Computed values

* Sn₂Cu₅Pd (Pm), uniaxial [100] strain of -0.5%: GGA-PBEsol average volume per atom 14 Å3/atom
* NiPtFe₆ (P4/mmm), uniaxial [110] strain of -1.5%: PET-OMat-S (machine-learned potential) (remark: doubtful: it relaxed to a cell whose proportions differ from the given one's by over 8%) average volume per atom 12 Å3/atom